First-principles data

[r2SCAN shifted to the HSE06 gap] tetragonal La2Zn2SbAsO2 (P4mm): refractive index at 589 nm (across c) = 3.66, refractive index at 589 nm (along c) = 3.31